Computed values

When the (100) surface of InY2La [I-4m2] (slab thickness = 4.8 Å) is calculated with vdW-DF-cx (remark: doubtful: it includes the strain energy of another functional's geometry), the surface energy is 1.12 J/m².
When a two-dimensional structure of AlSiTe [R-3m] (1 ML) is calculated with LDA+SOC, the hole mass (harmonic mean over directions) is 2.893 m_e.
When BaHAt [P4/nmm] is calculated with r2SCAN+SOC, the calculated band gap is 2.59 eV.
When the (010) surface of HgGeSe [P2_1/m] (slab thickness = 4.0 Å) is calculated with DFT-r2SCAN, the calculated band gap is 1.10 eV.
When the (100) surface of Au5Ta [C2/m] (slab thickness = 11.9 Å) is calculated with DFT (LDA), the work function is 4.74 eV.
We ran DFT-PBEsol on Zn-site Cu (site 2 of 5) in Zn5Cd2Te7 [P1] (on 1 of 10 sublattice sites) and found that its substitution energy is 1.07 eV.
We ran DFT-r2SCAN on AuAg2NTe4 [P-42_1m] and found that its density is 7.241 g/cm³, its mean distance to the nearest neighbour is 2.435 Å, its lattice constant a is 6.368 Å, its lattice constant c is 10.60 Å and its mean distance from Au to its 4 nearest neighbours is 2.682 Å.
When Ru12W [Im-3] is calculated with DFT-PBEsol, the lowest optical phonon at the zone centre (negative if imaginary) is 97.78 cm⁻¹.
We ran r2SCAN+rVV10 on a sheet of HfZrS2Te2 [P2/m] (3 layers) and found that its cleavage energy is 0.32 J/m².
When Sc4Zr2Al2SiC [I4/mmm] is calculated with DFT (LDA), the volume is 19.9 Å³ per atom.
When the (100) surface of HgCd2SSe2 [I-4m2] (slab thickness = 6.4 Å) is calculated with DFT-r2SCAN, the ionization energy is 5.73 eV.
We ran r2SCAN+D3(BJ) on BiSbSe2Te [P2_1/m] and found that its formation energy is -0.28 eV per atom.
We ran DFT-PBEsol on a neutral Fe vacancy in FePd2Ni5 [Pbam] (32-atom cell) (remark: doubtful) and found that its net spin moment of the cell is 24.53 μB.
When the (001) surface of gamma-Ni3Mo (slab thickness = 4.4 Å) is calculated with DFT-PBEsol, the calculated band gap is 0.00 eV.
We ran DFT-r2SCAN on a neutral Ga vacancy (next to 3 As and 1 P) in Al3Ga3PAs5 [Pmm2] (24-site supercell, all Δμ = 0 relative to the elemental phases) (remark: doubtful) and found that its formation energy is 4.17 eV.
When Hf-site Ag in Hf2Si [I4/mcm] (on 1 of 16 sublattice sites) is calculated with OFR2, the density of states within about 0.4 eV of the Fermi level is 0.570 states/eV per atom.